Task: estimate the r2SCAN result for CsK3Ag2Bi2 (Pm) (remark: doubtful: it includes the strain energy of another functional's geometry).
Answer: mixing enthalpy with respect to Cmcm K2AgBi and Cmcm Cs2AgBi 12.66 meV atom⁻¹